detailed balance with unit sticking on RPBE//rev-vdW-DF2 run on TaH3Cp2 adsorbed on N-terminated ε-TaN(10-11) (remark: the same calculation in rev-vdW-DF2 missed its lab check on binding energies; an adsorbate's ring lies on the surface, and has nearly left its metal) finished: log10 k_des(200 °C) in s⁻¹ = 3.3, log10 k_des(300 °C) in s⁻¹ = 5.9, log10 k_des(400 °C) in s⁻¹ = 7.8
detailed balance with unit sticking on optB88-vdW//rev-vdW-DF2 run on cyclo-CH2CH2CH2CH2CH2 adsorption structure on Ti5Si3(0001) with Si/Ti surface termination (remark: the same calculation in rev-vdW-DF2 missed its lab check on binding energies; the program warned about an electronic state) finished: log10 k_des(200 °C) in s⁻¹ = 10.8, log10 k_des(300 °C) in s⁻¹ = 11.9, log10 k_des(400 °C) in s⁻¹ = 12.7